Calculated properties

CdSbO3 in R3, #146, indium dopant on a cadmium site (In_Cd) (site 1 of 2), 1 in 8 by DFT-PBEsol → mean distance from the doped site to its 6 nearest neighbours 2.181 Å, change in volume per atom -0.039 %
Ca2PN3(001) surface in Cmce, #64, 16.8 Å film by DFT-r2SCAN → surface energy 1.3 J/m²